Formula; System; Functional; Effective coordination number of In; Mean bond length of In [Å]; Effective coordination number of Zn; Mean bond length of Zn [Å]; Effective coordination number of O; Mean bond length of O [Å]
zinc-blende-type ZnO alloyed with In, with cation-site fractions of 8.33% In and 4.17% compensating vacancies; stress-free, one quasi-random Zn42In4O48 cell; r2SCAN+rVV10; 4.2; 2.088; 4.0; 1.964; 3.8; 1.972